{"compound": "Na₃RhF₆", "space_group": "P2₁/c", "method": "r2SCAN shifted to the HSE06 gap", "static refractive index n(0)": 1.50, "ion-clamped dielectric constant": 2.24, "refractive index n (λ = 589 nm)": 1.51, "double refraction at long wavelengths": 0.005, "589 nm birefringence": 0.005, "Abbe's number": 56}
{"compound": "KHg2F6", "space_group": "C2/m", "method": "r2SCAN+rVV10", "potassium 3p occupation number per atom": 6.0, "K 3p-band center vs. E_F (occupied states) [eV]": -10.39, "mercury 5d occupation number per atom": 9.7, "Hg 5d-band center vs. E_F (occupied states) [eV]": -5.12, "fluorine 2p occupation number per atom": 5.7, "F 2p-band center vs. E_F (occupied states) [eV]": -2.87}
{"compound": "IrPd₅Al₆", "space_group": "Immm", "method": "r²SCAN", "width of the hyperbolic region [eV]": 0.00, "average interband contribution to Im(ε) in the 800–2500 nm range": 33}
{"compound": "Hf₂Al₃", "space_group": "Fdd2", "method": "r²SCAN", "ε_2 at 3 eV excluding the intraband (Drude) term": 18, "ε_2 at 5 eV excluding the intraband (Drude) term": 11}
{"compound": "ScPdAgGa", "space_group": "F-43m", "method": "r²SCAN", "remark": "metallic, and in good metals electrons carry most of the heat", "bulk-to-shear modulus ratio": 5.27, "speed of longitudinal sound waves [km s⁻¹]": 4.29, "sound velocity v_T (shear mode) [km s⁻¹]": 1.67, "Debye-averaged speed of sound [km s⁻¹]": 1.89, "Debye temperature [K]": 220, "minimum lattice contribution to the thermal conductivity [W/m-K]": 0.65}
{"compound": "NpRh3Zn2", "space_group": "P-3m1", "method": "r²SCAN", "minimum rhodium–zinc bond distance d_min [Å]": 2.55, "minimum neptunium–rhodium bond distance d_min [Å]": 2.72}
{"compound": "titanium dioxide", "space_group": "C2/m", "method": "r²SCAN", "average QTAIM charge of Ti [e]": 2.36, "average QTAIM charge of O [e]": -1.18}
{"compound": "Ca₄Pd₃Ag₂", "space_group": "C2/m", "method": "r²SCAN", "palladium 4d occupation number per atom": 9.7, "Pd 4d-band center vs. E_F (occupied states) [eV]": -2.70, "silver 4d occupation number per atom": 9.9, "Ag 4d-band center vs. E_F (occupied states) [eV]": -5.00}
{"compound": "K₃La₂TbSe₆", "space_group": "C2/m", "method": "HSE", "remark": "4f levels left out", "calculated electronic band gap [eV]": 2.90}
{"compound": "C₁₂H₁₀CoN₂O₆", "space_group": "C2/c", "method": "r2SCAN+rVV10", "carbon 2p occupation number per atom": 2.4, "band center ε_2p − E_VBM of occupied C states [eV]": -5.93, "oxygen 2p occupation number per atom": 4.8, "band center ε_2p − E_VBM of occupied O states [eV]": -4.66}
{"compound": "Ru5Rh", "space_group": "Amm2", "method": "r²SCAN", "ε_2 at 3 eV excluding the intraband (Drude) term": 34, "ε_2 at 5 eV excluding the intraband (Drude) term": 8.4}
{"compound": "TiRhPdZn", "space_group": "I-4m2", "method": "r²SCAN", "free-carrier plasma energy without interband screening [eV]": 4.45, "lowest bare plasma energy over all polarisations [eV]": 2.24, "first (lowest) plasmon energy [eV]": 12.91, "absorptance averaged over the solar spectrum in the opaque limit [%]": 42, "luminous transmittance of a 10 nm thick film [%]": 20, "width of the hyperbolic region [eV]": 0.21}
{"compound": "C₁₂H₁₂N₈NiO", "space_group": "P-1", "method": "r2SCAN+rVV10", "average Bader volume of Ni [Å³]": 11.0, "average Bader volume of C [Å³]": 11.1, "average Bader volume of O [Å³]": 20.3, "average Bader volume of N [Å³]": 13.6, "average Bader volume of H [Å³]": 5.3}
{"compound": "ScNi₄In", "space_group": "F-43m", "method": "r²SCAN", "reflectance at 450 nm [%]": 47, "reflectance at 550 nm [%]": 50, "reflectance at 633 nm [%]": 56, "reflectance at 650 nm [%]": 58}
{"compound": "SrRh₆SiP₃", "space_group": "P-6m2", "method": "r²SCAN", "reflectance at 450 nm [%]": 54, "reflectance at 550 nm [%]": 50, "reflectance at 633 nm [%]": 53, "reflectance at 650 nm [%]": 53}
{"compound": "Rb₂HgMnBr₆", "space_group": "C2/m", "method": "r2SCAN+U+rVV10", "bromine 4p occupation number per atom": 5.6, "band center ε_4p − E_VBM of occupied Br states [eV]": -2.00}